Q: What does r2SCAN meta-GGA give for neutral antisite Ta on the W sublattice in TaW2 intermetallic (space group I4/mmm) (27-atom cell, W-rich)?
A: The energy of formation is 0.53 eV.

Q: What does SevenNet-0+D3(BJ) (machine-learned potential) give for a neutral O vacancy in Rb2Zn2OS2 (space group C2/m) (28-atom cell, from the pure elements)?
A: The energy of formation is 4.14 eV.

Task: estimate the DFT-LDA result for a neutral Te vacancy in Sc4C2SbTe (space group P-6m2) (32-atom cell, from the pure elements) (remark: doubtful: it includes the strain energy of another functional's geometry).
Answer: energy of formation 2.47 eV

Q: What does SevenNet-l3i5 (machine-learned potential) give for neutral antisite Pd on the Ni sublattice in Pd3NiGe4 (palladium nickel germanide) (space group Pm) (32-atom cell, from the pure elements)?
A: The energy of formation is -0.28 eV.

Task: estimate the SOGGA result for neutral antisite Nb on the Cr sublattice in Nb2Cr intermetallic (space group I4/mmm) (27-atom cell, Cr-rich) (remark: doubtful: it includes the strain energy of another functional's geometry).
Answer: energy of formation -0.18 eV

Q: What does DFT (PBEsol) give for a neutral Sc vacancy (site 1 of 3) in Sc5As4Se (space group Immm) (30-atom cell, from the pure elements)?
A: The energy of formation is 3.88 eV.

Q: What does HSE06 hybrid DFT give for a neutral Cu-on-Al antisite (next to 6 Al, 4 Cu and 2 Pt) in Pt3Cu2Al3 (space group P4mm) (32-atom cell, from the pure elements) (remark: doubtful: it includes the strain energy of another functional's geometry)?
A: The energy of formation is 0.14 eV.

Task: estimate the r2SCAN meta-GGA result for neutral antisite Pd on the Ga sublattice in MgPd2Ga intermetallic (space group P63/mmc) (32-atom cell, from the pure elements).
Answer: energy of formation 1.34 eV

Q: What does r2SCAN meta-GGA give for a neutral Co vacancy (next to 5 Fe and 3 Ge) in Fe2Co3Ge (iron cobalt germanide) (space group P-3m1) (36-atom cell, from the pure elements) (remark: doubtful)?
A: The energy of formation is 1.04 eV.

Task: estimate the r2SCAN meta-GGA result for a neutral Ba vacancy in BaMn2Sn2 (space group I4/mmm) (25-atom cell, from the pure elements) (remark: doubtful: it includes the strain energy of another functional's geometry).
Answer: energy of formation 3.44 eV

Q: What does DFT-LDA give for a neutral Al-on-Si antisite in CoAlSi (space group F-43m) (24-atom cell, from the pure elements) (remark: doubtful: it includes the strain energy of another functional's geometry)?
A: The energy of formation is 0.36 eV.

Task: estimate the HSE06 hybrid DFT result for a neutral Al-on-La antisite in La2CoAl8 (space group P4/mmm) (33-atom cell, from the pure elements) (remark: doubtful: it includes the strain energy of another functional's geometry).
Answer: energy of formation 2.80 eV

Q: What does r2SCAN+SOC give for a neutral Mg-on-Ti antisite in MgTi2Pt2 (space group P4/mbm) (30-atom cell, from the pure elements) (remark: doubtful: it includes the strain energy of another functional's geometry)?
A: The energy of formation is 0.61 eV.

Task: estimate the PET-MAD-S 1.6 (machine-learned potential) result for neutral antisite Ta on the Nb sublattice (next to 4 Mo and 4 Nb) in TaNb2Mo3 intermetallic (space group Pmma) (24-atom cell, from the pure elements).
Answer: energy of formation -0.11 eV

Q: What does HSE06 hybrid DFT give for neutral O in an interstitial position in RbSnBi intermetallic (space group P63mc) (24-atom cell, from the pure elements) (remark: doubtful: it includes the strain energy of another functional's geometry)?
A: The energy of formation is -2.33 eV.

Task: estimate the SevenNet-l3i5 (machine-learned potential) result for a neutral Au vacancy in PtPd6Au2 intermetallic (space group C2/m) (36-atom cell, from the pure elements).
Answer: energy of formation 1.19 eV